Calculated properties

| compound | space group | system | theory | remark | result |
|---|---|---|---|---|---|
| orthorhombic (Pca2_1) HfO<sub>2</sub>(001) ferroelectric capacitor with Ti-terminated TiN(111) electrodes at zero bias | - | 8 cation planes thick, rock-salt TiN strained to fit the film, abrupt single-domain model, polarization counted from cubic fluorite, with 1/2 F added for each outermost cation at its top interface, polarized toward the top interface, planes counted from the interface that the polarization points away from | r2SCAN+rVV10 | not checked against measurements | density of states at the Fermi level in cation plane 7 0.015 per eV per cation; density of states at the Fermi level in cation plane 8 0.19 per eV per cation |
| Sc diffusion along the (10-11)[1-210] symmetric tilt grain boundary in hcp Ru | - | - | DFT (r2SCAN) | this method missed its lab check | migration barrier of the pair of substitutional Sc and a vacancy on Ru sites (along [1-210]) 2.08 eV; migration barrier of the pair of substitutional Sc and a vacancy on Ru sites (along [10-1-2]) 2.93 eV |
| amorphous In-Zn-O with In:Zn = 5:1 | - | O atom (bonded to 3 In; to 4 In without the defect; 3.12 Å from the defect) at interstitial H (charge +1; as a hydroxyl; nearest metals In at 2.6 Å, In at 2.8 Å, In at 2.9 Å, In at 2.9 Å and In at 3.1 Å) | LAK on r2SCAN geometries | such values missed their lab check; a learned potential made the glass | quadrupole coupling C_Q of ¹⁷O -2.18 MHz |
| pristine (110) face of NiAl | - | ordered monolayer of the phosphonic acid C4H11O3P (R-PO(OH)2 → RPO3* + H2, R = butyl), grafting density 3.46 molecules/nm², 2 per simulation cell | rev-vdW-DF2 | the molecules pull a cation off the surface, and may etch it | number of gauche bonds in the tails 0 per cell; mean number of bonds to the surface 3.5 per molecule; mean bond length from the molecule's O to the surface's Al 1.89 Å |
| indium aluminum arsenide (InAl<sub>3</sub>As<sub>4</sub>) | #215 | Na at the Al position, chemically ordered alloy | DD-RSH-CAM | not converged with the cell's size | transition level above valence band (0/-1) 0.60 eV; transition level below conduction band (0/-1) 1.66 eV; transition level above valence band (-1/-2) 0.91 eV; transition level below conduction band (-1/-2) 1.34 eV |
| α-cristobalite SiO<sub>2</sub>(101) surface with 4.9 single silanol groups per nm² | - | band of the Ru-C stretch of CH bonded to two C and Ru (mixed with the skeletal bend at CH bonded to two C and Ru; one mode per cell) at the reacting site after the step Ru(chd)(CO)3 → Ru(chd)(CO)2* + CO (chd = 1,3-cyclohexadiene), cell area 1.6 nm² | DFT (PBEsol) | not checked against measurements; the product may have lower forms; less sure, as it couples to atoms that were held | infrared intensity (per cell, field normal to the surface) 1.2 km/mol |
| reaction Cu(Me-amd)* → Cu* + Me-amd* on Al-terminated θ-CuAl2(001) precovered with 16.4 H per nm² | - | 1.46 nm² cell, Me-amd: N,N'-dimethylacetamidinate | harmonic transition-state theory on RPBE//rev-vdW-DF2 | the surface itself rearranges; the layer rearranges into a higher form than its reference, and a lower one may exist; an adsorbed state may be short-lived; it may split as it lands; the saddle has no imaginary mode on a rigid slab; the search may have missed a lower arrangement of the layer; may include a further rebuilding of the surface; may be too fast, as any rise to the separated fragments isn't counted | log10 of the forward rate constant in s⁻¹ (200 °C) 10.8; log10 of the forward rate constant in s⁻¹ (300 °C) 11.2; log10 of the forward rate constant in s⁻¹ (400 °C) 11.5 |
| HfZrO4 | P21 | interstitial Pd, an ordered alloy | DFT (r2SCAN) | - | distance from the Pd atom to its nearest neighbour, Zr (charge -4) 2.34 Å |
| vacuum-separated Hf<sub>0.5</sub>Zr<sub>0.5</sub>O<sub>2</sub> (001) slab containing 6 cation planes and constructed from the non-centrosymmetric orthorhombic structure (space group Pca2_1) | - | polar axis ∥ c, Hf–Zr alternating planes, 1×2 cell, 2(OH⁻ on +P face + H⁺ on −P face), 1 Ca on Hf and 1 V_O per 53 Å² cell, dopants away from both surfaces in the middle layers | PBEsol on r2SCAN+rVV10 geometries | not checked against measurements; includes a rearrangement of a face; sensitive to the arrangement of H; its sign can depend on which middle layer the dopants took | change on doping in the vacuum-level step (polarization's positive face minus polarization's negative face) -0.39 eV |
| the gas-phase protolysis Nb(CH3)3Cl2 + N2H4 → Nb(NH2NH)(CH3)2Cl2 + CH4 | - | - | ωB97X-D3(BJ) | - | reaction entropy at 298 K and 1 bar -36.6 J/(mol K); zero-point contribution to the reaction enthalpy 3.5 kJ/mol |
| Ti-doped antipolar orthorhombic Pbca HfO<sub>2</sub> with 12.5% of the cation sites occupied by Ti | - | in-plane lattice fixed to the polar phase's (111) plane at -2% biaxial strain, most stable orientation of this phase, one Hf<sub>28</sub>Ti<sub>4</sub>O<sub>64</sub> special quasirandom structure | DFT (LDA) | not checked against measurements | energy relative to the polar Pca21 film -22.1 meV per formula unit |
| a-InGaZnO (In:Ga:Zn = 10:1:1) | - | O atom (bonded to 3 In and 1 Zn; 4.00 Å from the defect) at an O vacancy holding two H (charge 0; as two H on metals; the missing O was bonded to 3 In and 1 Ga; nearest metals Ga at 1.8 Å, In at 2.3 Å, In at 2.4 Å, In at 2.5 Å and In at 3.6 Å) | DFT (r2SCAN) | such values missed their lab check; a learned potential made the glass; includes a lasting rearrangement of the glass; the sign means little, as η is near 1 | quadrupole coupling C_Q of ¹⁷O -1.82 MHz; field-gradient asymmetry η 0.95 |
| bare (-111)-oriented monoclinic HfO<sub>2</sub> surface | - | one impact of a neutral 50 eV Ar atom, at 30° polar incidence onto a 0 K slab, trajectory passing 0.55 Å from Hf 1.2 Å below the top and 1.68 Å from O 0.6 Å below the top, depths measured from the host's highest atom, positive downward, negative above | r2SCAN molecular dynamics | one trajectory, not a mean | kinetic energy of the projectile (at 24.9 fs) 8.16 eV; kinetic energy of the projectile (at 31.4 fs) 22.26 eV; kinetic energy of the projectile (at 37.6 fs) 23.29 eV; kinetic energy of the projectile (at 43.7 fs) 23.67 eV; kinetic energy of the projectile (at 55.8 fs) 23.87 eV; kinetic energy of the projectile (at 61.8 fs) 23.89 eV |
| the reaction Ir(EtCp)* + H* → Ir* + EtCpH* on Ir(211) | - | EtCpH: 1-ethylcyclopentadiene | harmonic transition-state theory on optB88-vdW//rev-vdW-DF2 | the same calculation in rev-vdW-DF2 missed its lab check on barriers; an adsorbate's ring lies on the surface, and has nearly left its metal; the saddle is only one stage's, and another may be higher; DFT didn't follow the whole path | log10 of the forward rate constant in s⁻¹ (200 °C, per site at unit coverages) -1.8; log10 of the forward rate constant in s⁻¹ (300 °C, per site at unit coverages) 1.0; log10 of the forward rate constant in s⁻¹ (400 °C, per site at unit coverages) 2.9 |
| an α-In2Se3-type monolayer of AlInSSe2 (Se-Al-S-In-Se from the bottom) | - | relaxed from a polar start, fourfold metal below and sixfold above | DFT (LDA) | not checked against measurements | valence band maximum relative to the vacuum above -6.256 eV; conduction band minimum relative to the vacuum above -5.165 eV |
| reactant complex of the gas-phase abstraction ScCp2Cl + SiH3 → ScCp2 + SiH3Cl | - | total electron spin 1/2 | PBE0-D3(BJ)//ωB97X-D3(BJ) | not checked against measurements | enthalpy at 298 K relative to the separated reactants -49.1 kJ/mol |
| beta-Ga<sub>2</sub>O<sub>3</sub> | #12 | Zn–Zr defect pair (Zn<sub>Ga</sub>–Zr<sub>Ga</sub>), charge +1, spin 1/2, on the Ga site with 4 O at a mean 1.84 Å and the Ga site with 6 O at a mean 2.00 Å, about C1 symmetry, nucleus: Zr with 6 O at 1.97 to 2.21 Å, part of the defect, 4.67 Å from the atom with the most spin | hybrid DFT (HSE06) | the isotropic part lacks core polarization | axial ⁹¹Zr hyperfine coupling b (A∥ = a + 2b) -0.11 MHz |
| step in which adsorbed NH<sub>2</sub> and adsorbed O react to give adsorbed NH and adsorbed OH on Al/Ru-terminated RuAl(110) | - | - | rev-vdW-DF2 | this method missed its lab check | activation barrier from the separately adsorbed reactants 0.99 eV |
| O-site N near the a-Al<sub>2</sub>O<sub>3</sub>/a-InGaZnO<sub>4</sub> interface | - | layer: amorphous InGaZnO<sub>4</sub>, distance from interface 2: 0.6 Å, bonded atoms: 1 Al + 1 Ga + 1 In | hybrid DFT (HSE06) | one site in one model; a metastable level; the glass itself may hold the carrier; includes a wider rearrangement of the stack; not converged with the cell's size; an unsure charge correction; its depth differs with its charge; this method missed its lab check | transition level above valence band of amorphous InGaZnO4 (+5/+4) 1.95 eV; transition level below conduction band of amorphous InGaZnO4 (+5/+4) 0.67 eV; transition level above valence band of amorphous Al2O3 (+5/+4) 1.83 eV; transition level below conduction band of amorphous Al2O3 (+5/+4) 3.61 eV; transition level above valence band of amorphous InGaZnO4 (+4/+3) 2.55 eV; transition level below conduction band of amorphous InGaZnO4 (+4/+3) 0.07 eV |
| a-InGaZnO (In:Ga:Zn = 1:3:2) | - | O atom (bonded to 1 In, 2 Ga and 1 Zn; 2.37 Å from the defect) at an O vacancy holding two H (charge 0; as two H on metals; the missing O was bonded to 2 Ga and 2 Zn; nearest metals Zn at 1.9 Å, Ga at 2.0 Å, Ga at 2.1 Å, Zn at 2.4 Å and Zn at 3.4 Å) | LAK on r2SCAN geometries | such values missed their lab check; a learned potential made the glass | quadrupole coupling C_Q of ¹⁷O 3.27 MHz |
| O vacancy with added N near the SiO<sub>2</sub>/Si(001) interface (model 3) | - | distance from interface 1 into the amorphous SiO<sub>2</sub>: 0.4 Å | hybrid DFT (HSE06) | one site in one model; the defect moves or rebonds away from this site; its rebonding leaves an atom further out short of a bond | net spin moment (charge state -1) 0.00 μB; length of the N atom's shortest bond, to Si (charge state -1) 1.729 Å; intrinsic atomic orbital (IAO) charge of the N atom (charge state -1) -1.11 e |
| Ge | #227 | W on Ge's site at the 90° Shockley partial, Burgers vector 1/6⟨112⟩, line along ⟨110⟩, glide plane (111), core structure: glide set, with the double-period reconstruction, one defect per 16.1 Å of line | HSE06 on r2SCAN geometries | the same calculation in r2SCAN missed its lab check in Si; an electronic state is unsure | binding energy to the dislocation (positive if they attract, Fermi level at mid-gap, charge -1 at the core and 0 in the bulk) 1.01 eV; binding energy to the dislocation (positive if they attract, charge 0) 0.75 eV |
| a-InGaZnO (In:Ga:Zn = 1:2:1) | - | O atom (bonded to 3 Ga and 1 Zn; 3.76 Å from the defect) at interstitial H (charge -1; as a hydroxyl; nearest metals Zn at 2.2 Å, Ga at 2.2 Å, In at 2.7 Å, Zn at 2.8 Å and Ga at 3.1 Å) | HSE06 on r2SCAN geometries | such values missed their lab check; a learned potential made the glass; metals trap two of the electrons, and in HSE06 such forms are almost never as stable as charge +1 | quadrupole coupling C_Q of ¹⁷O 3.60 MHz |
| Mg3CdTe4 | P-43m | O on Te's site, an ordered alloy, with the pure elements as reservoirs | r2SCAN+rVV10 with HSE06 band edges | not checked against measurements | formation energy with Fermi level in mid gap -1.75 eV; most stable charge with Fermi level in mid gap 0.00 e |
| silicon oxidation by aqueous HOCl in the cluster approximation (Si-Si bond of Si(SiH<sub>3</sub>)(OH)<sub>2</sub>-SiH<sub>3</sub>) | - | microsolvated by 3 additional waters, 1 mol/L etchant, concerted oxidation | ωB97M-V/C-PCM//B3LYP-D4 | this method missed its lab check | Gibbs energy of the reactant complex relative to the separated reactants (25 °C) 22.2 kJ/mol; Gibbs energy of the transition state relative to the separated reactants (2 Si-O bonds form, Si-Si breaks, O-Cl breaks and 2 H transfers, 25 °C) 84.1 kJ/mol; Gibbs energy of the product complex relative to the separated reactants (25 °C) -464.0 kJ/mol |
| interstitial H near the interface of SiO<sub>2</sub> with Al<sub>0.25</sub>Ga<sub>0.75</sub>N of either polarity | - | 3.6 Å into amorphous SiO<sub>2</sub> from interface 2 (N face, (000-1), of Al<sub>0.25</sub>Ga<sub>0.75</sub>N against SiO<sub>2</sub>), bonded to 1 O at charge +1 and to 1 Ga at charge -1, E<sub>F</sub> at the Al<sub>0.25</sub>Ga<sub>0.75</sub>N VBM, vs. H<sub>2</sub> molecules | DFT (r2SCAN) | one site in one model; includes a wider rearrangement of the stack; not checked against measurements | formation energy (charge -1) 2.92 eV |
| amorphous In-Ga-O with In:Ga = 1:2 | - | O atom (neighbours Ga at 1.80 Å (which has 4 O), In at 2.09 Å (5 O), In at 2.17 Å (6 O); 2.52 Å from the defect) at an O vacancy holding one H (charge -1; as H on metal; the missing O was bonded to 1 In and 3 Ga; nearest metals Ga at 1.4 Å, Ga at 2.0 Å, Ga at 2.3 Å, In at 3.1 Å and Ga at 3.3 Å) | HSE06 ΔSCF on r2SCAN geometries | not checked against measurements; a learned potential made the glass; metals trap two of the electrons, and in HSE06 such forms are almost never as stable as charge +1; without the cell's charged background, about 0.2 eV higher per unit of positive charge | core-level O 1s binding-energy shift (relative to its element's mean in the defect-free film) -0.99 eV |
| the reaction SiH3CH3* → CH3* + SiH3* on W(110) | - | - | optB88-vdW//rev-vdW-DF2 | the same calculation in rev-vdW-DF2 missed its lab check; it probably has a faster way to split | activation barrier from the adsorbed reactant 1.06 eV; energy of the transition state relative to the gas-phase reactant -1.56 eV |
| bare, unpassivated (-111) surface of the monoclinic polymorph of ZrO<sub>2</sub> | - | Cl atom (in Cl5W; bonded to W; Cl-W 2.27 Å; one of 2 alike) of reacted WCl6 (split into Cl5W (on O and Zr) and Cl (on Zr)), 0.75 nm⁻² coverage | HSE06 ΔSCF on r2SCAN+rVV10 geometries | not checked against measurements; other products may be lower; less sure, as electrons probably drifted into a level that the hole pulls down | core-level Cl 2p3/2 binding-energy shift (relative to Cl bonded to W in gaseous WCl6) -0.96 eV |
| aqueous-phase Si–O bond scission by HF + H<sub>3</sub>O⁺ in the SiO<sub>2</sub> model cluster Si(OH)<sub>3</sub>-OSi(OH)<sub>2</sub>F | - | 1 M pre-complexed etchant, +3 explicit H2O, associative route | ωB97M-V/C-PCM//B3LYP-D4 | this method missed its lab check; in ωB97M-V/SMD it lies below a neighboring minimum, so is no barrier from that side | Gibbs energy of the second transition state relative to the separated reactants (H transfer, 25 °C) 48.9 kJ/mol; Gibbs energy of the third transition state relative to the separated reactants (Si-O breaks and H transfer, 25 °C) 44.4 kJ/mol |
| reaction [Zr(OH)<sub>4</sub>(H<sub>2</sub>O)<sub>2</sub>] + C<sub>8</sub>H<sub>6</sub>O<sub>4</sub> ⇌ [Zr(C<sub>8</sub>H<sub>4</sub>O<sub>4</sub>)(OH)<sub>2</sub>(H<sub>2</sub>O)<sub>3</sub>] + H<sub>2</sub>O in aqueous solution | - | ligand, in any protonation state: phthalate | ωB97M-V/SMD//B3LYP-D4 with 12 explicit outer waters | not checked against measurements, and ωB97M-V/SMD's mean absolute error on binding constants is 2.5 log units | log10 of the equilibrium constant at 25 °C 9.3; standard Gibbs energy of reaction at 25 °C -53.2 kJ/mol |
| Hf1 O4 Si1 | #141 | La–H defect pair (La<sub>Hf</sub>–H<sub>i</sub>), charge 0, C1 symmetry, local vibrational mode: the 2nd highest of 4, a bend or wag of H across its bond to O | DFT (r2SCAN) | - | isotope shift of the harmonic wavenumber (¹⁸O in place of ¹⁶O at an O 0.99 Å from the defect's H) -3.3 cm-1 |